Computed values

ClIPt(011) surface [#2]; r2SCAN+rVV10; surface energy 0.19 J/m2
Mn$_{2}$O$_{7}$Y$_{2}$(331) surface [#227]; r2SCAN+U+rVV10 (remark: may be polar); surface energy 1.80 J/m2
AlN$_{4}$Ta$_{3}$(111) surface [#221]; r2SCAN; surface energy 0.10 J/m2
Co$_{3}$Ni$_{2}$Y(10$\bar{1}$1) surface [#191]; r2SCAN; surface energy 2.15 J/m2